1. amorphous Ga-Zn-O with Ga:Zn = 1:1, O atom (bonded to 3 Ga; 3.95 Å from the defect) at interstitial H (charge +1; as a hydroxyl; nearest metals Zn at 2.4 Å, Zn at 2.4 Å, Zn at 2.6 Å, Ga at 2.7 Å and Zn at 2.7 Å): DFT (r2SCAN) (remark: not checked against measurements; a learned potential made the glass; includes a lasting rearrangement of the glass; without the cell's charged background, about 0.2 eV higher per unit of positive charge; with the core hole its sign may differ) initial-state O 1s binding-energy shift (relative to its element's mean in the defect-free film) 1.11 eV, initial-state O 1s binding-energy shift (relative to the same atom without the defect) 0.03 eV
2. bare (10-10) face of AlN, surface Al atom (bonded to 3 N, and to Cl of the adsorbate; level with the adsorbate-free surface's top heavy atom; Al-N 1.78 to 1.90 Å, Al-adsorbate Cl 2.29 Å; one of 2 alike) beside intact adsorbed TaCl5, adsorption density 1.08 nm⁻²: r2SCAN ΔSCF on r2SCAN+rVV10 geometries (remark: its lab check passed, but had no case like this; partly dissociated, with a bond stretched by over 18%; its calibration, in a metal, may not carry over; at best metastable, as a reacted form is lower) core-level Al 2p3/2 binding energy (from the vacuum level of the adsorbate-free surface, calibrated to one measured line) 77.90 eV
3. the transition state for diffusion of F into the Co/Si-terminated CoSi2(110) surface, 1.2 F atoms/nm², between its most stable site up to 2.15 Å deep and that 2.15 to 4.3 Å deep: rev-vdW-DF2 height of F above the clean surface's top atoms -1.29 Å, distance from F to the nearest Si 1.77 Å, distance from F to the nearest Co 1.91 Å, Bader charge of F -0.92 e
4. amorphous phase of In-Ga-Zn-O with 1:3:6 cation stoichiometry, O atom (bonded to 1 In and 3 Zn; 2.93 Å from the defect) at interstitial H (charge +1; as a hydroxyl; nearest metals Ga at 2.4 Å, Ga at 2.5 Å, Zn at 2.8 Å, In at 3.4 Å and Zn at 3.5 Å): HSE06 on r2SCAN geometries (remark: such values missed their lab check; a learned potential made the glass) quadrupole coupling C_Q of ¹⁷O -1.92 MHz
5. chlorine substituting for oxygen in amorphous indium gallium zinc oxide (In:Ga:Zn = 1:4:1), site: O, original bonds: O–Ga 1.83 Å, O–Ga 1.92 Å, O–Ga 2.15 Å: HISS (remark: a learned potential made the glass; not checked against measurements; one site in one model) Fermi level, counted upwards from the conduction band minimum, at which the ion takes two electrons and parts into a neutral O vacancy and a distant ion (charge +1) 0.02 eV
6. α-Al2O3 [R-3c], C on Al's site next to a vacancy of O, net spin 0 μB at charge +1 and 1 μB at charge 0, in a metastable form at charge +1: HISS (remark: it has rearranged away from the named sites; one charge is never the lowest (negative U); such barriers missed their lab check, and real ones can be far lower) classical capture barrier from the configuration-coordinate curves (electron capture at charge +1) 1.40 eV, Marcus capture barrier (electron capture at charge +1) 1.18 eV, classical capture barrier from the configuration-coordinate curves (hole capture at charge 0) 1.09 eV, Marcus capture barrier (hole capture at charge 0) 0.95 eV
7. heavily doped ZnSe (F-43m) with 3.12% substitution of Se by Br ([Br] = 6.9×10²⁰ cm⁻³), regularly spaced neutral dopants, constrained to the pristine r2SCAN cell, no SO coupling: TASK on r2SCAN geometries (remark: not checked against measurements; the sampled k-points may miss some valleys) Fermi level above the conduction band edge 1.023 eV
8. amorphous In-Zn-O with In:Zn = 1:2, In atom (bonded to 6 O; to 5 O without the defect; 2.88 Å from the defect) at interstitial H (charge +1; as a hydroxyl; nearest metals Zn at 2.5 Å, Zn at 2.5 Å, Zn at 2.7 Å, Zn at 2.7 Å and In at 2.8 Å): DFT (r2SCAN) (remark: not checked against measurements; a learned potential made the glass; without the cell's charged background, about 0.2 eV higher per unit of positive charge; with the core hole its sign may differ) initial-state In 1s binding-energy shift (relative to its element's mean in the defect-free film) -0.43 eV, initial-state In 1s binding-energy shift (relative to the same atom without the defect) -0.29 eV
9. first intermediate in the aqueous cleavage of the Si-P bond of Si(OH)3-PH2 (a cluster model of phosphorus-doped silicon) by F⁻, 3 further explicit waters, etchant at 1 mol/L, associative path; at this point: adduct: ωB97M-V/SMD//B3LYP-D4 Si-P Wiberg bond order (bond to the leaving group) 0.83, intrinsic atomic orbital charge on the central Si 1.66 e, intrinsic atomic orbital charge on the leaving P -0.27 e, Si-F Wiberg bond order (new bond) 0.45
10. 5-atom Mn cluster on hydroxylated monoclinic HfO2(-111), with 2.3 terminal OH and 2.3 bridging OH per nm², energetically preferred 3D or upright adsorption geometry: r2SCAN+rVV10 shortest Mn-Mn distance within the cluster 2.46 Å, shortest distance to a surface O atom 2.02 Å, net Bader charge on the cluster 1.05 e, net Hirshfeld spin moment on the cluster 5.0 μB, adhesion energy against the free cluster frozen in this shape (positive if bound) 4.34 eV
11. amorphous In-Zn-O with In:Zn = 1:3, O atom (bonded to 4 Zn; 3.77 Å from the defect) at an O vacancy with one H 3.2 Å away (charge -1; as H on metal; the missing O was bonded to 4 Zn; the metals nearest to the vacant site are Zn at 1.5 Å, Zn at 1.6 Å, Zn at 2.0 Å, Zn at 2.7 Å and Zn at 3.2 Å): DFT (r2SCAN) (remark: such values missed their lab check; a learned potential made the glass; it may ionize in a larger cell; metals trap two of the electrons, and in HSE06 such forms are almost never as stable as charge +1) quadrupole coupling C_Q of ¹⁷O 2.45 MHz, field-gradient asymmetry η 0.76
12. fluorinated bixbyite Y2O3(111) with 3.1 F/nm², ligand transfer F* + TiCl4 → Cl* + TiFCl3, which hands Cl to a top Y atom (originally bonded to 3 O and 3 F), 1.94 nm² surface cell: rev-vdW-DF2//r2SCAN+rVV10 (remark: r2SCAN+rVV10 missed its lab check on barriers; the products lie above the transition state; the reagent may bind far more strongly at the surface's O; the saddle covers only part of the step) activation barrier (from the adsorbed state) 1.03 eV
13. monolayer of NbOI2-type NbOClBr (Cl and Br on alternate bridges, with the metals paired across Cl), structure relaxed starting from a polar configuration: DFT (LDA) (remark: the same calculation in r2SCAN+rVV10 missed its lab check) polar displacement of the metals along the metal-oxygen chain axis 0.039 Å
14. Ta_3/RuO2(110) (clean surface), lowest-energy motif found, surface reactions not excluded: DFT (PBEsol) (remark: the same calculation in r2SCAN+rVV10 missed its lab check; an atom lies within the surface; it reacts with the surface, and a lower structure may well be missing; the slab's magnetism may be an artefact) binding energy per atom against isolated adatoms (positive if bound) -0.16 eV
15. O2 adsorbed on the Cu(100)-c(2×2)-Cl adlayer surface (θ_Cl = 0.5 ML, 4-fold hollow sites), undissociated, 0.99 molecules/nm²: r2SCAN+rVV10 (remark: not checked against measurements) adsorption energy (negative if bound) -0.12 eV
16. clean NiSi(010) (Pnma setting, b the shortest axis), C atom (bonded to 2 H, N and C; one of 4 alike) of intact adsorbed Hf(NEtMe)4, adsorption density 0.44 nm⁻²: r2SCAN ΔSCF on r2SCAN+rVV10 geometries (remark: not checked against measurements; the thin slab distorts; the surface is metastable, as it has a lower form) initial-state part of the C 1s shift (relative to C bonded to 2 H, N and C in gaseous Hf(NEtMe)4, after adding the adsorbate-free surface's work function) 1.73 eV
17. the transition state of the gas-phase reaction CoCp(CO) + Si(OH)3(Si(OH)3) → Co(Si(OH)3)2Cp(CO), singlet path; second reactant: a molecular model of an oxygen vacancy, which is an Si-Si bond; surface modeled: silica: ωB97X-D3(BJ) (remark: another of the model's groups binds in the highest saddle, which may lie too low; spin-contaminated) magnitude of the imaginary frequency 126 cm-1, Co-O distance (additional bond between the two reactants) 2.31 Å, Co-O Mayer bond order (additional bond between the two reactants) 0.24, total Hirshfeld charge on the first reactant's atoms -0.03 e, magnitude of the net spin population on the first reactant's atoms 0.10
18. the reaction SiCl2* → SiCl* + Cl* on Si-terminated Mo3Si(110) precovered with 14.8 N per nm², 1.35 nm² cell: harmonic transition-state theory on r2SCAN+rVV10//rev-vdW-DF2 (remark: the same calculation in rev-vdW-DF2 missed its lab check on clean surfaces' barriers; the layer has a lower arrangement that the search missed; the surface itself rearranges; may include a further rebuilding of the surface; any barrier to entering the layer is left out) log10 of the reaction probability per collision from the gas (300 °C, if the layer doesn't block it) 0.0
19. monolayer SiGeSeTe in the SnS structure (Si, Te above, Ge, Se below), in a form that is relaxed from a start with the two planes slid opposite ways, and the metals close together between the chalcogens, on the polar form's lattice: DFT (LDA) (remark: not checked against measurements; the gap closes, so it's sensitive to the k-mesh) energy relative to the polar form -160.77 meV per 4-atom cell
20. wurtzite GaN [P63mc], Ge on Ga's site next to Mn on Ga's site, charge +1, spin 2, about C1 symmetry, nucleus: Mn with 4 N at 1.92 to 2.08 Å, part of the defect and with the most spin: PBEsol on HSE06 geometries (remark: not checked against measurements) quadrupole coupling eQVzz/h of ⁵⁵Mn 81.1 MHz
21. one hydrogen atom introduced into the amorphous Ru80P20 structure, ensemble average over cells, no zero-point contribution: DFT (r2SCAN) (remark: this method missed its lab check on diffusion barriers; for H in metallic glasses such barriers are mostly above the measured ones; a learned potential made the glass) activation energy of permeation (per atom, from H2 gas) 0.67 eV, activation energy of diffusion 0.66 eV
22. Cu diffusion along the Σ3 (111)[1-10] symmetric tilt grain boundary in fcc Rh: RPBE (remark: the same calculation in r2SCAN missed its lab check) activation energy including any defect formation (along [1-10]) 2.90 eV, activation energy including any defect formation (along [11-2]) 2.90 eV, activation energy in the easiest direction minus the bulk's -0.32 eV, activation energy in the easiest direction minus the bulk's, plus the segregation energy -0.41 eV
23. α-cristobalite SiO2(101) with 4.9 single silanols per nm², etch step (*CH2)SiF(CH3)2 + HF(g) + NH3(g) → *CH3 + NH3(g) + SiF2(CH3)2(g) (HF breaking the last Si-C back bond, with NH3 as the proton's relay), 1.63 nm² cell: r2SCAN+rVV10 (remark: this method missed its lab check on barriers; a higher saddle may lie on the way) activation barrier (from the adsorbed state) 1.65 eV, transition-state energy (relative to the separated reactants) 0.00 eV, reverse barrier (from the adsorbed products) 2.25 eV, overall barrier (largest rise from any state to a later one, desorption included) 1.65 eV
24. ferroelectric SrBi2Ta2O9, tin at the tantalum position (SnTa), chemical potentials referenced to the elemental phases: hybrid DFT (HSE06) (remark: a hybrid suits this metal reservoir poorly; not checked against measurements) formation energy with Fermi level in mid gap 5.76 eV, most stable charge with Fermi level in mid gap -1 e, formation energy with Fermi level at valence band top (charge -1) 7.64 eV